Calculated properties

HSE06 gives Pb2Ti2O5 (space group Pmmm) a density of states within about 0.2 eV of the Fermi level of 0.110 states/eV per atom.
PET-OMat-S (machine-learned potential) predicts that Mn2Ni3 (space group R-3m) (-2.4% biaxial strain in the (10-10) plane) has a volume of 10.4 Å³/atom.